Calculations on the reactant adduct in the vapor-phase protolysis step RhCl3 + H2O2 → Rh(OOH)Cl2 + HCl (singlet spin state) with ωB97X-D3(BJ) yield a distance between the H and Cl atoms that become bonded in the reaction of 2.22 angstrom and a H–Cl Mayer BO (bond made in the reaction) of 0.10.
Calculations on the gas-phase reaction RuH2Cl2 + H2 → RuH3Cl + HCl with ωB97X-D3(BJ) yield a H–Cl internuclear separation for the new bond in the second-listed product of 1.28 angstrom and a H–Cl Mayer bond order in the second product (new bond) of 0.99.
Calculations on the transition state of the gas-phase protolysis Sn(OH)3Cl + H2O → Sn(OH)4 + HCl (singlet path) with ωB97X-D3(BJ) yield a forming H–Cl bond length of 1.47 angstrom and a Mayer bond order (MBO) of the H–Cl bond being formed of 0.62.
With ωB97X-D3(BJ), we obtain for the reactant adduct in the vapor-phase protolysis step RuCl2(CO)3 + HI → RuClI(CO)3 + HCl (singlet spin state) a distance between the H and Cl atoms that become bonded in the reaction of 2.57 angstrom and a H–Cl Mayer BO (bond made in the reaction) of 0.03.
With ωB97X-D3(BJ), we obtain for the product complex of the gas-phase protolysis ScCp2Cl + HI → ScCp2I + HCl (singlet spin state) a distance between the H and Cl atoms that become bonded in the reaction of 1.34 angstrom and a H–Cl Mayer BO (bond made in the reaction) of 0.79.
Calculations on the transition state of the gas-phase protolysis TaCl5 + HBr → TaBrCl4 + HCl (singlet path) with ωB97X-D3(BJ) yield a forming H–Cl bond length of 1.59 angstrom and a Mayer bond order (MBO) of the H–Cl bond being formed of 0.41.
Calculations on the gas-phase protolysis SiHClI2 + HI → SiHI3 + HCl with ωB97X-D3(BJ) yield a H–Cl internuclear separation for the new bond in the second-listed product of 1.28 angstrom and a H–Cl Mayer bond order in the second product (new bond) of 0.99.
With ωB97X-D3(BJ), we obtain for the transition state of the gas-phase protolysis SiCl2(OH)2 + H2O → SiCl(OH)3 + HCl (singlet path) a forming H–Cl bond length of 2.01 angstrom and a Mayer bond order (MBO) of the H–Cl bond being formed of 0.18.
Calculations on a gas-phase intermediate on the protolysis route from W(NH2)3Cl2 + NH3 to W(NH2)4Cl + HCl (doublet, whose only reacting bonds are the old H-N and the new W-N, off the path) with ωB97X-D3(BJ) yield a distance between the H and Cl atoms that become bonded in the reaction of 2.04 angstrom and a H–Cl Mayer BO (bond made in the reaction) of 0.23.
Calculations on the saddle point for the gas-phase WO(NH2)2Cl2 + NH3 → WO(NH2)3Cl + HCl protonolysis reaction (along the singlet reaction coordinate) with ωB97X-D3(BJ) yield a forming H–Cl bond length of 1.44 angstrom and a Mayer bond order (MBO) of the H–Cl bond being formed of 0.69.
Calculations on the activated complex in the gas-phase protolytic reaction HfCl4 + (CH3)2NNH2 → Hf(CH3N(CH3)NH)Cl3 + HCl (along the singlet reaction coordinate) with ωB97X-D3(BJ) yield a forming H–Cl bond length of 1.34 angstrom and a Mayer bond order (MBO) of the H–Cl bond being formed of 0.83.
With ωB97X-D3(BJ), we obtain for the saddle point for the gas-phase AlCl3 + HBr → AlBrCl2 + HCl protonolysis reaction (along the singlet reaction coordinate) a forming H–Cl bond length of 1.61 angstrom and a Mayer bond order (MBO) of the H–Cl bond being formed of 0.40.